formula  symmetry  theory  remark  κ_lat along the lowest-conductivity axis (T = 300 K, BTE, r²SCAN+U) [W/mK]  ratio of maximum to minimum directional lattice thermal conductivity at 300 K from the Boltzmann transport equation with r2SCAN+U  Tr(κ_ph)/3 at 300 K from the phonon Boltzmann equation at the r2SCAN+U level [W/mK]  direction-averaged lattice thermal conductivity κ_L for 50 nm grains at 300 K from dispersion-corrected r2SCAN+U [W/mK]
calcite-type vanadium(III) borate  R-3c  Boltzmann equation in r²SCAN+U+rVV10  without scattering by spins  33.17  1.04  33.99  16.90